We ran SevenNet-0 (machine-learned potential) on SrTeH2F4 [P-1] (remark: doubtful) and found that its E_form is -1.83 eV per atom.
When Sc6Te5 [C2/m] is calculated with DFT-PBEsol, the E_form is -0.98 eV per atom.